Simulation summary

1. VPt2 contact to α-Ga2O3(11-20): r2SCAN with HSE06 band edges (remark: this method failed its lab check) E_c − E_F at the interface 0.89 eV, E_F − E_v at the interface 3.73 eV
2. F-43m ZnSe(110) on I-42d AgInS2(110): r2SCAN+rVV10 with HSE06 band edges (remark: not checked against measurements) valence band offset (ZnSe relative to AgInS2) 0.08 eV, conduction band offset (ZnSe relative to AgInS2) 0.97 eV
3. amorphous Ta0.8Y0.2O2.3 on GaN: r2SCAN with hybrid band edges (remark: a learned potential made the glass; this method failed a lab check: barrier for electrons) conduction band offset (Ta0.8Y0.2O2.3 relative to GaN) 1.321 eV
4. film of P6_3/mmc Ti2AlC(0001) on P4mm PbTiO3(100): r2SCAN+rVV10 (remark: this method failed a lab check: work of separation) work of separation 3.27 J/m²
5. film of P6_3/mmc Lu(10-10) on Cmcm HfSi2(001): r2SCAN+rVV10 work of separation 2.75 J/m², shortest nearest-neighbour distance across the interface 2.66 Å, interfacial contact potential -0.82 eV
6. Ni3Si contact to Si(001), with segregated Ge: r2SCAN with HSE06 band edges (remark: this method failed its lab check) E_c − E_F at the interface 0.58 eV, E_F − E_v at the interface 0.54 eV
7. TiN(001)/C40-type TaSi2(10−11) stack: r2SCAN+rVV10 work of separation 1.63 J/m², adhesion energy W_ad (capped at twice the metal's surface energy) 1.63 J/m², contact angle θ 95 degrees, interfacial separation 1.88 Å
8. LaGa2 contact to GaP(001): r2SCAN interface energy per unit area 0.17 J/m²
9. hydrogen interstitial at the TiSi(001)/Si(111) interface, 1.95×10¹⁴ cm⁻²: HSE06 (remark: the contact is strongly strained; an idealized interface; the same calculation in r2SCAN failed its lab check) ΔE (main interface site → interstitial site in Si interior) 1.48 eV, relative energy of the interface interstitial (main interface site as zero) 0.00 eV, energy of an interstitial in bulk TiSi relative to the main interface site 0.01 eV
10. PdZn on diamond(001): r2SCAN with HSE06 band edges (remark: this method failed its lab check) E_c − E_F at the interface 4.51 eV, E_F − E_v at the interface 0.79 eV
11. Pt5Ga3 contact to 4H-SiC(000-1): r2SCAN interface energy per unit area 0.81 J/m²
12. In0.125Al0.1875Ga0.6875N/In0.1875Al0.0625Ga0.75N heterostructure, pseudomorphic on ZnO(0001): HSE06 + spin-orbit coupling conduction band offset (In0.1875Al0.0625Ga0.75N relative to In0.125Al0.1875Ga0.6875N) -0.234 eV, calculated bandgap of In0.125Al0.1875Ga0.6875N 2.900 eV, calculated bandgap of In0.1875Al0.0625Ga0.75N 2.619 eV
13. InGaP (12.5% In)/In0.125Al0.125Ga0.75P heterostructure, pseudomorphic on GaP(110): HSE06 + spin-orbit coupling conduction band offset (In0.125Al0.125Ga0.75P relative to In0.125Ga0.875P) -0.067 eV, valence band offset (In0.125Ga0.875P relative to In0.125Al0.125Ga0.75P) 0.066 eV, calculated bandgap of In0.125Ga0.875P 2.028 eV, calculated bandgap of In0.125Al0.125Ga0.75P 2.027 eV
14. AlAsSb (87.5% Sb)/AlSb heterostructure, pseudomorphic on GaSb(001): HSE06 + spin-orbit coupling conduction band offset (AlSb relative to AlAs0.125Sb0.875) 0.023 eV, valence band offset (AlAs0.125Sb0.875 relative to AlSb) -0.075 eV, calculated bandgap of AlAs0.125Sb0.875 1.508 eV, calculated bandgap of AlSb 1.456 eV
15. film of P4/nmm Bi2OS2(001) on F-43m BN(100): r2SCAN+rVV10 work of separation 0.57 J/m², shortest nearest-neighbour distance across the interface 1.93 Å, interface dipole -0.72 eV
16. SiGe (53.125% Ge)/Ge heterostructure, pseudomorphic on Si(001): HSE06 + spin-orbit coupling conduction band offset (Ge relative to Si0.46875Ge0.53125) 0.202 eV, valence band offset (Si0.46875Ge0.53125 relative to Ge) -0.505 eV, calculated bandgap of Si0.46875Ge0.53125 0.758 eV, calculated bandgap of Ge 0.455 eV